Simulation summary

formula	symmetry	system	theory	remark	result	experimental value
SbO2At	Cmcm	biaxially strained by -2% in the (001) plane	optB88-vdW	doubtful: it relaxed to a cell whose proportions differ from the given one's by over 8%	density of states within about 0.2 eV of the Fermi level 0.553 states/eV per atom; energy relative to the unstrained cell 6.739 meV/atom; mean in-plane stress, positive in tension -2.203 GPa	-
VMn2Al	Fm-3m	-	r²SCAN+rVV10	doubtful	formation energy -0.39 eV/atom	-
RhNi2Al3	P4/mmm	-	PET-OMat-S (machine-learned potential)	-	volume 12.6 Å³/atom	-
MnGa2S4	P-3m1	-	PBEsol+DMFT	not the ground state	largest lasting moment of a d shell in the paramagnet 4.526 μB; largest instantaneous moment of a d shell 4.568 μB	-
Zn2SiO4	I-42m	-	DFT-PBEsol	-	computed band gap 2.64 eV	Zn2SiO4 (willemite, R-3): band gap 5.4 eV
hexagonal diamond Si	P63/mmc	-1% uniaxial strain along [0001]	WC	-	lowest optical phonon at the zone centre (negative if imaginary) 88.06 cm⁻¹	-
Cu2CdSiSSe3	Cm	+1.6% axial strain along [100] at fixed cross-section	PET-MAD-S 1.6+D3(BJ) (machine-learned potential)	-	lowest optical phonon at the zone centre (negative if imaginary) 45.44 cm⁻¹	-
NiCuAs	F-43m	-	r²SCAN+rVV10	-	density of states within about 0.2 eV of the Fermi level 0.532 states/eV per atom; mean Fermi velocity 7.016 10⁵ m/s; Drude plasma energy (mean over directions) 7.124 eV; resistivity times mean free path, ρλ (mean over directions) 6.926 10⁻¹⁶ Ω m²	-